Computed values

DD-PBE0 on HSE06 geometries run on wurtzite AlN (#186), complex formed by Hf on the Al site and Hf on the Al site (Hf_Al–Hf_Al), charge -1, spin 1/2, about Cs symmetry, nucleus: Al with 4 N at 1.77 to 1.90 Å, 3.32 Å from the atom with the most spin (remark: the isotropic part lacks core polarization) finished: isotropic ²⁷Al hyperfine coupling a = 40.0 MHz, axial ²⁷Al hyperfine coupling b (A∥ = a + 2b) = 2.51 MHz
PBEsol on HSE06 geometries run on alpha-Al2O3 (#167), complex formed by C on the O site and Ca on the Al site (C_O–Ca_Al), charge 0, spin 1/2, about C1 symmetry, nucleus: Al with 5 O at 1.85 to 1.99 Å and 1 C at 2.14 Å, 2.14 Å from the atom with the most spin (remark: this charge is never the stable one; the isotropic part lacks core polarization) finished: isotropic ²⁷Al hyperfine coupling a = 71.8 MHz, axial ²⁷Al hyperfine coupling b (A∥ = a + 2b) = 7.67 MHz